formula & symmetry & method & result \\
\hline
TiRuCN & P$\bar{3}$m1, trigonal & AM05 & DOS within ~0.2 eV of E$_{F}$ 0.645 states/eV per atom \\
CsRhSe$_{2}$ & R$\bar{3}$m, rhombohedral & DD-r2SCANH & theoretical bandgap energy 1.55 eV \\